Calculated properties

At the DD-PBE0 on HSE06 geometries level, Va_O–La_Hf in ferroelectric orthorhombic hafnium(IV) oxide (charge 0, spin 1/2, on the O site with 3 Hf at a mean 2.10 Å, about C1 symmetry, nucleus: Hf with 6 O at 2.03 to 2.21 Å, 3.57 Å from the atom with the most spin) (remark: the electron may be partly the host's own) shows a Voronoi atomic spin population ρ of 0.168 electrons.